First-principles data

According to r²SCAN+rVV10 with HSE06 band edges, P-3m1 CaMg2As2(0001) with a Fm-3m LiCl(100) overlayer has a valence-band edge of LiCl above that of CaMg2As2 of -4.17 eV and a conduction-band edge of LiCl above that of CaMg2As2 of 1.88 eV.

At the r²SCAN+rVV10 level, I4/mcm W5Si3(101) with a Fm-3m Ir(111) overlayer shows a work of interfacial separation of 5.47 J/m², a d_min (film–substrate) of 2.41 Å and a Φ(Ir) − Φ(W5Si3) of 0.830 eV.

At the r²SCAN+rVV10 level, P-3m1 Ti2O(01-11) with a P4_2/mnm CrO2(101) overlayer shows a work of interfacial separation of 4.28 J/m², a d_min (film–substrate) of 1.77 Å and a Φ(CrO2) − Φ(Ti2O) of 2.38 eV.

At the r²SCAN+rVV10 level, I4/mcm Hf2Si(001) with a Fm-3m VN(100) overlayer shows a work of interfacial separation of 4.02 J/m², a d_min (film–substrate) of 2.14 Å and a Φ(VN) − Φ(Hf2Si) of -0.644 eV.

At the r²SCAN+rVV10 level, P-31m CaSb2O6(10-12) with an I4/mmm In(001) overlayer shows a d_min (film–substrate) of 2.10 Å and a dipole potential step across the interface of -0.374 eV.

At the r²SCAN+rVV10 level, Pnma Zr3N4(101) with a R-3m SrZrN2(10-14) overlayer shows a work of interfacial separation of 1.88 J/m² and a d_min (film–substrate) of 2.12 Å.

According to DFT-r2SCAN, cubic Er2RuIr in Fm-3m has a calculated density of 13.80 g cm⁻³, a formation energy with respect to competing phases of -12 meV/atom and a D(EF) of 0.43 per eV per atom.

At the r²SCAN+rVV10 with HSE06 band edges level, Imma SiB3(110) with a Pm-3m KTaO3(100) overlayer, lattice match 2 shows a valence-band edge of KTaO3 above that of SiB3 of -2.84 eV and a conduction-band edge of KTaO3 above that of SiB3 of -1.60 eV.